| formula | system | functional | remark | piezoelectric charge coefficient (d33) [pm/V] | piezoelectric charge coefficient (d31) [pm/V] | piezoelectric charge coefficient (d15) [pm/V] | effective piezoelectric coefficient d33,f of a clamped film along c [pm/V] |
|---|---|---|---|---|---|---|---|
| wurtzite AlN with Mg on 8.33% of the cation sites and Sn on 8.33% of the cation sites | stress-free, one quasi-random Al40Mg4Sn4N48 cell, single domain | PBEsol | the same calculation in r2SCAN+rVV10 missed its lab check | 7.5 | -3.1 | -3.9 | 5.43 |